Calculated properties

Within rev-vdW-DF2//r²SCAN+rVV10, the reaction OH* + N2H4 → NHNH2* + H2O (surface group's replacement) on hydroxylated β-Ga$_2$O$_3$(010) with a terminal-OH coverage of 5.8 per nm² and a bridging-OH coverage of 5.8 per nm² (surface cell area 1.37 nm²) (remark: not checked against measurements; the barrier may be largely the molecule's release from another site; the path ends above the lowest product, and the step's own rise may be far lower) is found to have an overall barrier height, largest energy difference between any state and a later, higher one, counting desorption of 2.01 eV. The reaction O-H* + SiH2(NEt2)2 → O-SiH2(NEt2)* + HNEt2 (first ligand exchange) on chlorinated α-Al$_2$O$_3$(0001) with 5.1 terminal Cl/nm² and 5.1 bridging OH/nm² (surface cell area 1.37 nm²) was studied in ωB97M-V//r²SCAN+rVV10 (remark: r2SCAN+rVV10 missed its lab check on barriers; the path ends above the lowest product, and the step's own rise may be far lower), where its overall barrier height, largest energy difference between any state and a later, higher one, counting desorption equals 2.52 eV. The etch step (*Si)2(*SiH)SiH + OH(g) → (*Si)2(*SiH)Si• + H2O(g) (OH• taking H) on dimerized Si(100)-(2×1) with one terminal Si-H bond per dimer atom (1.18 nm² supercell) was studied in HSE06-D3(BJ)//r²SCAN+rVV10 with a ωB97M-V cluster correction (remark: r2SCAN+rVV10 missed its lab check on barriers; no saddle was found; semilocal DFT tends to lower or remove radicals' barriers), where its overall activation barrier including desorption (largest uphill energy difference from any state to a later one) equals 0.21 eV. C penetration into Ru(10$\bar{1}$1) (1.5 C/nm², most stable surface site → most stable subsurface site within the top 2.15 Å) was studied in r²SCAN+rVV10 on rescaled rev-vdW-DF2 geometries (remark: the same calculation in rev-vdW-DF2 missed its lab check), where its overall energy barrier without zero-point correction equals 1.76 eV. The ligand transfer F* + Al(CH3)3 → CH3* + AlF(CH3)2, which hands CH3 to a top In atom (originally bonded to 3 O and 3 F; already with 2 CH3 in place of as many F; already 2.7 Å from its original site) on F-terminated bixbyite In$_2$O$_3$(111) (3.4 F nm⁻²) (surface unit cell of 1.78 nm²) was studied in r²SCAN+rVV10 (remark: this method missed its lab check on barriers; a higher saddle may lie on the way; other bonds change too; the reagent may bind far more strongly at the surface's O), where its maximum energy climb along the path through desorption, from any state to a later one equals 2.81 eV. Within HSE06-D3(BJ)//r²SCAN+rVV10, the etch step *Ga + *NH + HF(g) + H2O(g) → *Ga-F + *NH-H + H2O(g) (HF splitting its H-F bond over Ga and NH, with H2O as the proton's relay) on GaN(10$\bar{1}$0) with all top-layer Ga and N atoms singly terminated by NH$_2$ and H, respectively (0.99 nm² supercell) (remark: not checked against measurements; a better way to the gas may need less; a lower path may exist) is found to have an overall activation barrier including desorption (largest uphill energy difference from any state to a later one) of 3.26 eV. Within RPBE//r²SCAN+rVV10, the etch step (*N)(*O)2Si(OH) + H2O(g) + H2O(g) → (*N)(*O)Si(OH)2 + *OH + H2O(g) (H2O breaking the Si-O back bond, with a second H2O as the proton's relay) on Si$_2$N$_2$O (amorphous, surface groups per nm²: 1.7 NH$_2$, 3.4 OH, 3.4 NH) (four-coordinate Si site, Si-O = 1.62/1.63/1.63 Å and Si-N = 1.71 Å in the initial state, 1.63 Å bond dissociates, 1.18 nm² periodic cell) (remark: r2SCAN+rVV10 missed its lab check on barriers; a better way to the gas may need less; its edge-sharing tetrahedra may be unusually reactive; one patch of a glass that a learned potential made; one site of one small amorphous model; the surface is metastable, as it has a lower form) is found to have an overall activation barrier including desorption (largest uphill energy difference from any state to a later one) of 1.28 eV. The reaction O-Hf(NMe2)3* + H2O → O-Hf(NMe2)2(OH)* + HNMe2 (co-reactant's ligand exchange; following O-H* + Hf(NMe2)4 → O-Hf(NMe2)3* + HNMe2; the grafted Hf is bonded to two O and one OH of the surface) on hydroxylated (001) surface of monoclinic HfO$_2$, bearing 7.6 bridging OH groups per square nanometre (surface cell area 1.06 nm²) was studied in rev-vdW-DF2//r²SCAN+rVV10 (remark: r2SCAN+rVV10 missed its lab check on barriers; the path ends above the lowest product, and the step's own rise may be far lower), where its overall barrier height, largest energy difference between any state and a later, higher one, counting desorption equals 0.91 eV. The ligand transfer F* + TiCl4 → Cl* + TiFCl3, which hands Cl to a top Mg atom (originally bonded to 5 F) on (110)-oriented MgF$_2$ surface (surface unit cell of 1.58 nm²) was studied in r²SCAN+rVV10 (remark: this method missed its lab check on barriers; a higher saddle may lie on the way; no saddle was found; the ligand ends on another atom), where its maximum energy climb along the path through desorption, from any state to a later one equals 1.61 eV. N out-diffusion at Si-terminated TaSi$_2$(10$\bar{1}$2) (nitrogen overlayer of 4.9 atoms/nm² (5 per cell), most loosely bound atom migrating from its most stable interstitial site in the top 2.15 Å to its most stable adsorption site, others left adsorbed) was studied in r²SCAN+rVV10 on rescaled rev-vdW-DF2 geometries (remark: not checked against measurements), where its overall energy barrier without zero-point correction equals 0.56 eV. The ligand transfer F* + SiHCl3 → Cl* + SiHFCl2, which hands Cl to a top La atom (originally bonded to 9 F) on (0001)-oriented LaF$_3$ surface (surface unit cell of 1.33 nm²) was studied in RPBE//r²SCAN+rVV10 (remark: r2SCAN+rVV10 missed its lab check on barriers; a higher saddle may lie on the way; a more strongly bound state lies off this path; other bonds change too), where its maximum energy climb along the path through desorption, from any state to a later one equals 0.52 eV. Within BEEF-vdW on rescaled rev-vdW-DF2 geometries, F penetration into RhAl(110) (Al/Rh termination) (the most weakly bound atom of an adsorbed layer of 10.6 F atoms/nm² (8 per cell), with the others left on the surface, from its most stable site on the surface to that 2.15 to 4.3 Å deep) (remark: not checked against measurements; the layer reconstructs the surface, and other reconstructions may be lower; metastable, as a structure with another adatom moved lies lower) is found to have an overall energy barrier without zero-point correction of 4.25 eV. O in-diffusion at Ir(211) (stepped surface) (5.5 oxygen adatoms per square nanometer (4 per cell), all left on the surface but the most weakly bound, which moves from its best surface site to its best buried site no deeper than 2.15 Å) was studied in BEEF-vdW on rescaled rev-vdW-DF2 geometries (remark: not checked against measurements; the highest saddle may be that of a move along the surface; the saddle leads to a state with a displaced host atom), where its overall energy barrier without zero-point correction equals 2.03 eV. B diffusion from a deeper to a shallower site at Al/Co-terminated CoAl(110) (B_sub → B_ads at 1.5 atoms nm⁻², minimum-energy sites, subsurface site taken within the first 2.15 Å) was studied in rev-vdW-DF2 (remark: not checked against measurements; run without spin, though it may be magnetic; a host atom moved far off its site), where its overall energy barrier without zero-point correction equals 1.06 eV, its zero-point vibrational energy (ZPVE) correction to the barrier height equals 0 eV and its prefactor of the rate constant at 300 °C equals 4.8e+12 s⁻¹. The ligand transfer F* + Zn(C2H5)2 → C2H5* + ZnF(C2H5), which hands C2H5 to a top Al atom (originally bonded to 5 F) on five-coordinate site of α-AlF$_3$(01$\bar{1}$2) (surface unit cell of 1.92 nm²) was studied in r²SCAN+rVV10 (remark: this method missed its lab check on barriers; a lower path may exist; the product has a lower form), where its maximum energy climb along the path through desorption, from any state to a later one equals 3.18 eV. Within BEEF-vdW on rescaled rev-vdW-DF2 geometries, S ingress at the Si-terminated (011) face of PtSi (axis setting b < a < c, 1.3 S atoms nm⁻², from the most stable adsorption site to that in the 0–2.37 Å depth window) (remark: not checked against measurements; the saddle leads to a state with a displaced host atom) is found to have an overall energy barrier without zero-point correction of 3.99 eV. Within r²SCAN+rVV10, the etch step (*O)3SiF + HF(g) + H2O(g) → (*O)2SiF2 + *OH + H2O(g) (HF breaking the Si-O back bond, with H2O as the proton's relay; once the site has reacted with 1 HF) on bare α-quartz SiO2(0001), closed by siloxane bridges (1.44 nm² cell) (remark: this method missed its lab check on barriers; a better way to the gas may need less) is found to have an overall activation barrier including desorption (largest uphill energy difference from any state to a later one) of 1.04 eV. The etch step *OH + *OH → *O + H2O(g) (H2O forming from OH and a neighbouring OH; once the site has reacted with 2 HF) on clean monoclinic ZrO$_2$(001) surface (1.07 nm² supercell) was studied in r²SCAN+rVV10 (remark: not checked against measurements; a better way to the gas may need less; the initial surface may have a lower form; the surface is metastable, as it has a lower form), where its overall activation barrier including desorption (largest uphill energy difference from any state to a later one) equals 2.32 eV. Within RPBE//r²SCAN+rVV10, the ligand transfer F* + AlCl(CH3)2 → Cl* + AlF(CH3)2, which hands Cl to a top Zr atom (originally bonded to 6 F) on ZrF$_4$ (amorphous) (surface unit cell of 1.39 nm²) (remark: r2SCAN+rVV10 missed its lab check on barriers; a higher saddle may lie on the way; a lower path may exist; a more strongly bound state lies off this path; one site of one small amorphous model) is found to have a maximum energy climb along the path through desorption, from any state to a later one of 0.34 eV. Within RPBE//r²SCAN+rVV10, the etch step *In + *PH2 + HBr(g) → *In-Br + PH3(g) (HBr turning PH2 into PH3; once the site has reacted with 2 HBr) on (110)-oriented InP with a clean surface (surface unit cell of 1.47 nm²) (remark: not checked against measurements; a better way to the gas may need less; a lower path may exist; the reference surface relaxed to a lower form) is found to have a maximum energy climb along the path through desorption, from any state to a later one of 0.49 eV. O penetration into TiSi(210) (Si/Ti termination) (axes b < c < a, 1.0 O atoms/nm², from its most stable site on the surface to that up to 2.15 Å deep) was studied in BEEF-vdW on rescaled rev-vdW-DF2 geometries (remark: not checked against measurements), where its overall energy barrier without zero-point correction equals 2.10 eV. N in-diffusion at Mo(321) (stepped surface) (5.4 nitrogen adatoms per square nanometer (3 per cell), all left on the surface but the most weakly bound, which moves from its best surface site to its best buried site no deeper than 2.15 Å) was studied in RPBE on rescaled rev-vdW-DF2 geometries (remark: not checked against measurements; a whole plane shifted sideways, so it may depend on the slab's size; the highest saddle may be that of a move along the surface; the saddle leads to a state with another adatom moved), where its overall energy barrier without zero-point correction equals 1.83 eV. N out-diffusion at Al-terminated RuAl(100) (weakest-bound of 4 N adatoms per supercell (5.6 atoms/nm²), from its preferred site 2.15 to 4.3 Å below the surface to its preferred subsurface site in the top 2.15 Å, others still adsorbed) was studied in BEEF-vdW on rescaled rev-vdW-DF2 geometries (remark: not checked against measurements), where its overall energy barrier without zero-point correction equals 1.72 eV. Within r²SCAN+rVV10, the reaction N-H* + Al(OiPr)3 → N-Al(OiPr)2* + iPrOH (first ligand exchange) on β-Si$_3$N$_4$(0001) terminated with 6.0 NH$_2$ and 6.0 NH groups per nm² (1.50 nm² surface cell) (remark: this method missed its lab check on barriers; the path ends above the lowest product, and the step's own rise may be far lower) is found to have a largest energy rise from any state to any later state along the reaction coordinate, including product desorption of 2.35 eV.